Simulation summary

Crystal	Space group	Case	Functional	CO adsorption energy (HSE06) [eV]
ZnCoSe₂(100) surface	I4̄2d, No. 122	slab: large	the study of adsorption in HSE06 (starting from r²SCAN+rVV10's structures)	-0.16